When a (010) slab of tantalum niobium oxide TaNbO5 (Cm) (9.6 Å thick film) is calculated with r²SCAN (remark: doubtful: it includes the strain energy of another functional's geometry), the γ_surf is 0.90 J/m^2.
When an isolated sheet of 3R-molybdenum diselenide (R3m) (layer count 3) is calculated with LDA, the energy of cleavage is 0.23 J/m^2.
We ran GGA-PBEsol on ScLaBiFeO6 (R3) (remark: not the ground state) and found that its c44 is 53.51 GPa, its maximum phonon frequency at Γ (simulation cell) is 656.5 cm⁻¹, its maximum local spin moment is 3.670 Bohr magnetons, its Poisson's ratio from the Hill-averaged bulk and shear moduli is 0.293, its aggregate compressional wave velocity V_P is 5.273 km s⁻¹ and its polycrystalline transverse sound velocity is 2.851 km s⁻¹.
When a (101) slab of hafnium oxide (HfO2) (P42/nmc) (11.9 Å thick film) is calculated with MACE-MPA-0 (machine-learned potential), the γ_surf is 1.01 J/m^2.
When a neutral O interstitial in PtSn4 (C2/c) (30-atom cell) is calculated with r²SCAN, the largest displacement of a host atom is 0.321 angstrom.
We ran GGA-PBEsol on a (11-20) slab of Ga4AlP4As (R3m) (3.9 Å thick film) and found that its IP is 5.58 eV.
We ran GGA-PBE on a neutral O monovacancy (V_O) (site 4 of 4) in hafnium zirconium oxide Hf3ZrO8 (P2/m) (24-atom supercell) and found that its average nearest-neighbor outward relaxation at the defect site is -0.016 angstrom and its largest displacement of a host atom is 0.056 angstrom.
We ran rev-vdW-DF2 on a neutral Se-on-Te antisite in MoSeTe (P-6m2) (24-atom cell) and found that its average nearest-neighbor outward relaxation at the defect site is -0.037 angstrom and its largest displacement of a host atom is 0.038 angstrom.